Computed values

## NbP (Fm-3m)
GGA-PBEsol results
E_f: -0.69 eV per atom

## Ge5N8Si (I-4, no. 82)
GGA-PBEsol results
lowest optical phonon frequency at Γ (imaginary shown as negative): 153.6 cm⁻¹
mean electronic dielectric constant ε∞: 5.534
long-wavelength refractive index n∞ averaged over polarisation directions: 2.352
double refraction (ne − no): -0.003

## rhombohedral BaTiO3 (R3m), -1.6% uniaxial strain along [0001]
GGA-PBEsol results
mean ε_trans: 0.203 %

## B2NP (P-6m2, no. 187), under 2 GPa pressure
PBE+D3(BJ) results
calculated electronic band gap: 0.41 eV

## rhombohedral YOF (R-3m), started as R-3m
WC results
remark: doubtful: it includes the strain energy of another functional's geometry
structural energy difference relative to the P4/nmm form: -13.33 meV atom⁻¹

## Cd3SSe2 (I-4m2, no. 119)
r²SCAN results
lowest optical phonon frequency at Γ (imaginary shown as negative): 40.16 cm⁻¹

## Pb3Si3Sn2 (Pm, no. 6)
PET-OMat-S (machine-learned potential) results
remark: doubtful: it relaxed to a cell whose proportions differ from the given one's by over 8%
E_f: 0.29 eV per atom

## Co2Rh3Ru (C2/m, no. 12), ε_biax = +2.4% in the (001) plane, all other strains zero
GGA-PBEsol results
average nearest-neighbour interatomic distance: 2.604 angstrom
min. Ru–1NN distance: 2.591 angstrom
largest Ru–ligand distance in the first coordination shell: 2.697 angstrom